Calculated properties

Within r2SCAN meta-GGA, GaCr3Se6 (P3m1) is found to have a nearest neighbours (Ga–Se) of 2.39 Å and a nearest neighbours (Cr–Se) of 2.45 Å. Within r2SCAN meta-GGA, Sr2MgSn (Fm-3m) is found to have a nearest neighbours (Sr–Mg) of 3.52 Å and a nearest neighbours (Sr–Sn) of 3.52 Å. La4Sn2C (I4/mmm) was studied in r2SCAN meta-GGA, where its nearest neighbours (La–C) equals 2.56 Å and its nearest neighbours (La–Sn) equals 3.34 Å. Li3Tl (Fm-3m) was studied in r2SCAN meta-GGA, where its nearest neighbours (Li–Li) equals 2.88 Å and its nearest neighbours (Li–Tl) equals 2.88 Å. Within r2SCAN meta-GGA, Mg2Ir5GeB2 (P4/mbm) is found to have a nearest neighbours (Ir–B) of 2.17 Å, a nearest neighbours (Ir–Ge) of 2.57 Å and a nearest neighbours (Mg–B) of 2.66 Å. Within r2SCAN meta-GGA, Na2MnScSe4 (P2/m) is found to have a nearest neighbours (Mn–Se) of 2.60 Å, a nearest neighbours (Sc–Se) of 2.69 Å and a nearest neighbours (Na–Se) of 2.94 Å. LaAgBiSb (P4/nmm) was studied in r2SCAN+rVV10, where its nearest neighbours (Ag–Sb) equals 2.88 Å, its nearest neighbours (Bi–Bi) equals 3.16 Å and its nearest neighbours (La–Sb) equals 3.30 Å. TiVGa2 (P4/mmm) was studied in r2SCAN meta-GGA, where its nearest neighbours (V–Ga) equals 2.74 Å and its nearest neighbours (Ti–Ti) equals 2.75 Å.